{"formula": "tetragonal IrO2", "sg": "P4_2/mnm", "case": "one B atom captured by the O monovacancy, B next to 3 O, host Ir displaced off the lattice sites", "xc": "r2SCAN+rVV10 on rescaled r2SCAN geometries", "remark": "not checked against measurements", "Eb of interstitial B to the vacancy (no ZPE, Eb > 0 for attraction) [eV]": 0.65, "zero-point-corrected vacancy binding energy E_bind of interstitial B (ZPE from r2SCAN, positive when binding is favorable) [eV]": 0.67}